{"formula": "TiRb3Cl6", "sg": "No. 15", "xc": "r2SCAN+U+rVV10", "mean Bader basin volume (Rb) [Å³]": 27.5, "mean Bader basin volume (Ti) [Å³]": 9.6, "mean Bader basin volume (Cl) [Å³]": 32.2}
{"formula": "CdMnAl4Se8", "sg": "P-4", "xc": "r2SCAN+rVV10", "mean Bader basin volume (Cd) [Å³]": 21.1, "mean Bader basin volume (Mn) [Å³]": 15.4, "mean Bader basin volume (Al) [Å³]": 6.3, "mean Bader basin volume (Se) [Å³]": 36.2}
{"formula": "La7NiPt4", "sg": "Cm", "xc": "r2SCAN meta-GGA", "mean Bader basin volume (La) [Å³]": 25.7, "mean Bader basin volume (Ni) [Å³]": 28.0, "mean Bader basin volume (Pt) [Å³]": 35.3}
{"formula": "Ga6Mg5", "sg": "No. 65", "xc": "r2SCAN meta-GGA", "mean Bader basin volume (Mg) [Å³]": 7.4, "mean Bader basin volume (Ga) [Å³]": 29.9}
{"formula": "Zn2CuY2", "sg": "No. 71", "xc": "r2SCAN meta-GGA", "mean Bader basin volume (Y) [Å³]": 18.0, "mean Bader basin volume (Cu) [Å³]": 21.9, "mean Bader basin volume (Zn) [Å³]": 21.9}
{"formula": "Sn3SeS3", "sg": "P21/m", "xc": "r2SCAN+rVV10", "mean Bader basin volume (Sn) [Å³]": 20.8, "mean Bader basin volume (Se) [Å³]": 28.8, "mean Bader basin volume (S) [Å³]": 30.1}
{"formula": "C18S2F10", "sg": "P-1", "xc": "r2SCAN+rVV10", "mean Bader basin volume (C) [Å³]": 8.6, "mean Bader basin volume (S) [Å³]": 21.7, "mean Bader basin volume (F) [Å³]": 15.2}
{"formula": "Pt7CaSr2B2", "sg": "No. 166", "xc": "r2SCAN meta-GGA", "mean Bader basin volume (Sr) [Å³]": 17.2, "mean Bader basin volume (Ca) [Å³]": 12.3, "mean Bader basin volume (Pt) [Å³]": 20.9, "mean Bader basin volume (B) [Å³]": 6.3}
{"formula": "Zn2CoY2", "sg": "No. 12", "xc": "r2SCAN meta-GGA", "mean Bader basin volume (Y) [Å³]": 17.4, "mean Bader basin volume (Co) [Å³]": 20.3, "mean Bader basin volume (Zn) [Å³]": 23.1}
{"formula": "Tl2IBr", "sg": "No. 123", "xc": "r2SCAN+rVV10", "mean Bader basin volume (Tl) [Å³]": 33.6, "mean Bader basin volume (I) [Å³]": 47.9, "mean Bader basin volume (Br) [Å³]": 42.0}
{"formula": "K2Yb2BiP", "sg": "P4mm", "xc": "r2SCAN+rVV10", "mean Bader basin volume (K) [Å³]": 26.2, "mean Bader basin volume (Yb) [Å³]": 20.7, "mean Bader basin volume (Bi) [Å³]": 62.5, "mean Bader basin volume (P) [Å³]": 50.5}
{"formula": "Sr6PN", "sg": "No. 12", "xc": "r2SCAN+rVV10", "mean Bader basin volume (Sr) [Å³]": 36.9, "mean Bader basin volume (P) [Å³]": 46.2, "mean Bader basin volume (N) [Å³]": 24.3}